DFT results

[HISS] Cd2SnSiP4(100) slab (I-4), film 14.4 angstroms in thickness: calculated smallest direct gap = 1.799 eV
[r²SCAN] CsKTl2Se4 (I422): transverse speed of sound in a polycrystal = 1.391 km/s, elastic Debye temperature = 144.3 K
[r²SCAN] CoPt2Ni(11-20) slab (R-3m), film 4.0 angstroms in thickness: mean distance to the nearest neighbour = 2.493 Å, distance between the film's outermost nuclei = 2.583 Å, shortest distance between two atoms = 2.317 Å
[HSE12] Sr2In2Al(001) slab (C2/m), film 10.5 angstroms in thickness: calculated band gap = 0.00 eV
[HSE12s] FeIr2 (C2/m), (100) surface, 9.3 Å film (remark: not the ground state; doubtful): work function = 4.77 eV
[GGA-PBEsol] TaNbN2 (P-6m2), (11-20) surface, 7.3 Å film: calculated band gap = 0.00 eV
[sX-LDA] Pb3Zn2S5 (Cm): calculated widest gap near the Fermi level = 1.158 eV, calculated gap between filled and empty levels = 1.158 eV
[SOGGA] LaAu2In2 (I4/mmm), (100) surface, 8.7 Å film: work function = 3.99 eV
[LDA] Pt3O4 (Pm-3n) (remark: doubtful: it includes the strain energy of another functional's geometry): energy of formation = -0.78 eV per atom [experimental value: Pt3O4 (phase not stated): formation enthalpy = -39 kcal/mol (298 K)]
[SevenNet-0 (machine-learned potential)] Co5Cu2(100) slab (Immm), film 3.7 angstroms in thickness: surface energy = 2.29 J/m²
[TASK] ZnSbI (Cmcm): mean electron mass = 0.26 electron masses
[r²SCAN] TiPt7(100) slab (I4/mmm), film 5.8 angstroms in thickness: density of states within about 0.2 eV of the Fermi level = 0.988 states/eV per atom
[GGA-PBEsol] Ta2Nb9(001) slab (C2/m), film 12.4 angstroms in thickness: work function = 3.94 eV
[r2SCAN+SOC] Rh3Cu4(110) slab (I4/mmm), film 9.4 angstroms in thickness: surface energy = 2.19 J/m²
[GGA-PBEsol] Y6Ga2Al(10-10) slab (P-62m), film 20.2 angstroms in thickness: work function = 2.94 eV
[GGA-PBEsol] SrP2 (P21/c): energy of formation = -0.83 eV per atom
[r²SCAN] ZrTa5Mo6 (C2/m): density of states within about 0.4 eV of the Fermi level = 0.906 states/eV per atom
[HSE] NbNi2Te2Se (P-1), neutral nickel-on-selenium antisite, 36 atoms per supercell: density of states within about 0.4 eV of the Fermi level = 0.326 states/eV per atom
[SevenNet-0 (machine-learned potential)] Zr2TiNb3N6 (P3m1), neutral zirconium vacancy defect (site 2 of 2), relative to the pure elements, supercell of 48 atoms: defect formation energy = 2.88 eV
[HSE] Lu2Pt (Pnma), (001) surface, 12.7 Å film: calculated band gap = 0.00 eV
[HISS] Zr2AuAg(100) slab (I4/mmm), film 10.6 angstroms in thickness: work function = 3.70 eV
[OFR2] Nb5Mo (P4/mmm), Ti substituting for Nb (site 1 of 3), 1 in 20: density of states within about 0.4 eV of the Fermi level = 1.252 states/eV per atom
[PET-OMat-S (machine-learned potential)] Sc5Pd4Si6 (C2/m), substitutional titanium on the scandium site (12-fold site), 1 out of 10: substitution energy = 0.60 eV
[GGA-PBEsol] Co5Ge3(10-11) slab (P63/mcm), film 3.7 angstroms in thickness: net moment = 0.68 μB per atom